First-principles data

According to DFT-r2SCAN, the (10-10) surface of Sr2RuGa3 (P63/mmc) (5.0 Å film) has a WF of 2.29 eV.
At the DFT-r2SCAN level, a (010) slab of Sc6Zn5Sn (Cmmm) (7.1 Å film) shows a WF of 3.88 eV.
According to DFT-HSE06, the (010) surface of Ru2CuAl3 (Cmmm) (18.7 Å film) has a WF of 4.81 eV.
According to r2SCAN+D3(BJ)-ATM, a (110) slab of Ta4Ru (I4/m) (5.1 Å film) has a WF of 4.14 eV.
At the HSE12 level, As on the Te site (AsTe) (next to 1 In and 2 Sb) in a sheet of BiInSb2Te6 (1 in 12) (remark: doubtful) shows a WF of 5.42 eV.
According to r2SCAN+SOC, the (110) surface of Ta8Sn (I4/mmm) (13.9 Å film) has a WF of 4.93 eV.
At the vdW-DF3-opt1 level, a (110) film of Ru4RhAl5 (about 9 Å thick ({310} on the underlying cubic axes), with Ga for the outermost Al) shows a WF of 4.52 eV.
According to DFT-HSE06, a (10-10) slab of TaCrN (P31m) (8.7 Å film) (remark: doubtful) has a WF of 3.74 eV.
At the optB88-vdW level, a (11-20) film of HfZrBiSb (about 10 Å thick, with Pb for the outermost Bi) shows a WF of 3.87 eV.
At the DFT-r2SCAN level, a (110) slab of La4YCu5 (P4/mmm) (10.0 Å film) shows a WF of 2.83 eV.
According to DFT (LDA), a nanosheet of PtTa2S4Se2 (C2/m) (2 layers) has a WF of 5.46 eV.
At the DFT-PBEsol level, the (110) surface of Ba3CuIn (C2/m) (8.4 Å film) shows a WF of 2.18 eV.
At the HISS level, a (11-20) slab of PtAg3 (R-3m) (5.6 Å film) shows a WF of 4.22 eV.
According to DFT-HSE06, a (100) slab of CaRuIrSi2 (I-4m2) (4.1 Å film) (remark: doubtful) has a WF of 4.26 eV.
According to HISS, a (100) surface slab of LaIr2Al2 (about 8 Å thick (on the ordered crystal's own axes)) has a WF of 4.03 eV.
According to BEEF-vdW, a (010) slab of Ru3Co2Ni2 (Cm) (6.4 Å film) has a WF of 4.75 eV.